{"compound": "aqueous equilibrium [Cu(C2O4)(H2O)]⁻ + C2O4²⁻ ⇌ [Cu(C2O4)2]³⁻ + H2O", "system": "ligand, in any protonation state: oxalate", "method": "PBE0-D3(BJ)/SMD//B3LYP-D4 with no outer waters", "remark": "the same calculation in ωB97M-V/SMD missed its lab check; the method's mean absolute error on like measurements is 8.8 log units", "log10 of the stability constant at 25 °C": 2.8}
{"compound": "amorphous oxide with a metal composition of In:Ga:Zn = 3:1:2", "system": "mean spectrum of 8 random O atoms, quenched sample no. 1, free of defects, convolved with a 1 eV broadening function, energies calibrated on the observed peak of ZnO", "method": "LAK with a full core hole on r2SCAN geometries", "remark": "such values missed their lab check; a learned potential made the glass", "O K-edge absorption threshold (taken at a cross-section of 0.25 Mb) [eV]": 531.50, "center of mass of the O K-edge XAS spectrum between 528 and 548 eV [eV]": 538.35, "X-ray energy at which the O K-edge absorption has its only peak [eV]": 533.5}